Calculated properties

At the r2SCAN level, CoFeAlSe4 (space group P4122) shows an E_form of -0.56 eV atom⁻¹. According to r²SCAN+rVV10, C22H32N2O5 (space group P1, #1) has an E_form of -0.27 eV atom⁻¹. At the r2SCAN level, NbNi15Ge4 (space group P4/mmm, #123) shows an E_form of -0.25 eV atom⁻¹. At the r²SCAN+rVV10 level, C14H10CuN2O11Sr (space group P-1, #2) shows an E_form of -0.77 eV atom⁻¹. At the r²SCAN+rVV10 level, Ba5PdI4 (space group C2/m, #12) shows an E_form of -1.38 eV atom⁻¹. At the r2SCAN level, SrPt2In (space group Pmma, #51) shows an E_form of -0.77 eV atom⁻¹. At the r²SCAN+rVV10 level, C5H6O4S3 (space group C2/c, #15) shows an E_form of -0.49 eV atom⁻¹. According to r²SCAN+rVV10, PtTeCl2 (space group P-1) has an E_form of -0.64 eV atom⁻¹. According to r2SCAN, Sr2ScRh4Sb3 (space group P-4m2, #115) has an E_form of -0.87 eV atom⁻¹. According to r²SCAN+U, Sr7CaCoFe7O24 (space group R3m, #160) has an E_form of -2.19 eV atom⁻¹. According to r2SCAN, ScHfPd4 (space group C2/m, #12) has an E_form of -0.80 eV atom⁻¹. According to r2SCAN, TiCoNiGa (space group F-43m, #216) has an E_form of -0.54 eV atom⁻¹. At the r2SCAN level, Ni3S (space group C2/m, #12) shows an E_form of -0.16 eV atom⁻¹. At the r2SCAN level, Rb2SbF5 (space group Cmcm, #63) shows an E_form of -2.83 eV atom⁻¹. According to r2SCAN, CaPtAl11 (space group C2/m, #12) has an E_form of -0.25 eV atom⁻¹. At the r2SCAN level, EuNi12B6 (space group R-3m, #166) shows an E_form of -0.37 eV atom⁻¹. At the r2SCAN level, SrLa3Ir (space group Imma, #74) shows an E_form of -0.36 eV atom⁻¹. At the r²SCAN+rVV10 level, KNbPSe5 (space group C2/m, #12) shows an E_form of -0.76 eV atom⁻¹. At the r2SCAN level, YPt9Al2 (space group P4/mmm, #123) shows an E_form of -0.82 eV atom⁻¹. According to r²SCAN+rVV10, CdSb2S4 (space group C2/m, #12) has an E_form of -0.43 eV atom⁻¹. At the r2SCAN level, BaSrAl (space group Cmcm) shows an E_form of -0.12 eV atom⁻¹. According to r²SCAN+U+rVV10, TbMnInBr6 (space group P-31c, #163) has an E_form of -1.50 eV atom⁻¹. At the r2SCAN level, Na2TaVSe4 (space group P-6m2) shows an E_form of -1.09 eV atom⁻¹. At the r2SCAN level, Ca6Si2Bi (space group Immm, #71) shows an E_form of -0.60 eV atom⁻¹. At the r2SCAN level, Mg3Ru2IrSn3 (space group P-62m) shows an E_form of -0.19 eV atom⁻¹. According to r2SCAN, Pt2RhAl (space group Fmmm, #69) has an E_form of -0.68 eV atom⁻¹. According to r2SCAN, Rh5GaB2 (space group Immm, #71) has an E_form of -0.40 eV atom⁻¹. At the r²SCAN+rVV10 level, In5Bi3 (space group Cmmm, #65) shows an E_form of 0.08 eV atom⁻¹. At the r²SCAN+rVV10 level, BaIn2P2 (space group P2_1/c, #14) shows an E_form of -0.74 eV atom⁻¹. According to r2SCAN, MnAu5 (space group P-62m, #189) has an E_form of -0.14 eV atom⁻¹. At the r²SCAN+rVV10 level, C3H12BN (space group R3m) shows an E_form of -0.18 eV atom⁻¹. At the r2SCAN level, Y4SnGe2 (space group I-42d) shows an E_form of -0.95 eV atom⁻¹.